Calculated properties

| crystal | space group | theory | theoretical band gap [eV] | experimental value |
|---|---|---|---|---|
| I7KRb2Zr2 | C2/c, #15 | HSE06 | 1.01 | - |
| Bi2Cu4O6Y3 | P-3m1, #164 | r2SCAN | 0.00 | - |
| C41Si39 | C2, #5 | DD-r2SCANH | 2.46 | - |
| KLi2NbS4 | I-42m, #121 | HSEsol | 3.04 | - |
| K2MgO7Zn5 | Pmn21, #31 | HSE06 | 2.75 | - |
| N4Ti3 | P63/m, #176 | r2SCAN | 1.04 | N4Ti3 (phase not stated): optical gap 0.93 eV |
| Mg4N2Se | Fd-3m, #227 | HSE06 | 3.28 | - |
| K5Tl3O | Immm | HSE06 | 0.54 | - |